First-principles data

LAK ΔSCF on r²SCAN geometries predicts that a Zn atom (neighbours O at 1.96, 2.02 and 2.03 Å; H at 1.61 Å; nearest metal Zn at 2.65 Å; 1.61 Å from the defect) at an O vacancy holding one H (charge -1; as H on metal; the missing O was bonded to 2 In, 1 Ga and 1 Zn; nearest metals In at 1.3 Å, In at 2.1 Å, Ga at 2.3 Å, Zn at 2.7 Å and Ga at 3.4 Å) in amorphous phase of InGaZnO4 (3 K/ps quench) (remark: not checked against measurements; a learned potential made the glass; metals trap two of the electrons, and in HSE06 such forms are almost never as stable as charge +1; without the cell's charged background, about 0.2 eV higher per unit of positive charge) has a Zn 2p chemical shift in binding energy, referenced to the average of all Zn sites in the defect-free film of 0.23 eV.